Computed values

Compound; Symmetry; Theory; Result
SrNiSi3; I4mm; r²SCAN; "mean Bader charge (Sr) 1.33 e; mean Bader charge (Ni) -0.73 e; mean Bader charge (Si) -0.20 e"
CaMg2Cu; Cmcm; r²SCAN; "mean Bader charge (Ca) 1.29 e; mean Bader charge (Mg) 0.84 e; mean Bader charge (Cu) -2.96 e"
monoclinic Cu3Ag; C2/m; r²SCAN; "mean Bader charge (Cu) 0.04 e; mean Bader charge (Ag) -0.12 e"
trigonal MgAl2H8 (magnesium aluminum hydride); P-3m1; r2SCAN+rVV10; "mean Bader charge (Mg) 1.69 e; mean Bader charge (Al) 2.31 e; mean Bader charge (H) -0.79 e"